crystal, space group, functional, result
Cd2GeSiP4, I-4, DFT-HSE06, "calculated smallest direct band-gap energy Eg,dir 2.09 eV; calculated SOC-corrected band gap 2.08 eV; crystallographic density Dx 4.27 g/cm³; signed distance to the hull of all other phases (positive above) 0 meV/atom"
tetragonal ordered BeTe0.5Se0.5, No. 115, DFT-r2SCAN, "calculated smallest direct band-gap energy Eg,dir 2.29 eV"
KAcTe2, P63/mmc, DFT-HSE06, "calculated smallest direct band-gap energy Eg,dir 2.83 eV; calculated SOC-corrected band gap 2.22 eV"
cubic Tl2Ta2Si3O12, No. 198, DFT-HSE06, "calculated smallest direct band-gap energy Eg,dir 5.51 eV; calculated SOC-corrected band gap 5.30 eV"